{"formula": "gaseous Rh(SiHCl2)Cl2", "xc": "ωB97M-V//ωB97X-D3(BJ)", "remark": "a ground state's spin is unsure", "ground-state spin multiplicity": 1}
{"formula": "gaseous CoCp(chd)⁻", "case": "anion of: (1,3-cyclohexadiene)(cyclopentadienyl)cobalt", "xc": "ωB97M-V//ωB97X-D3(BJ)", "remark": "spin-contaminated", "ground-state spin multiplicity": 2}
{"formula": "gaseous CoCp(CO)(NCMe)⁺", "case": "cation of: (acetonitrile)(carbonyl)(cyclopentadienyl)cobalt", "xc": "ωB97M-V//ωB97X-D3(BJ)", "ground-state spin multiplicity": 2}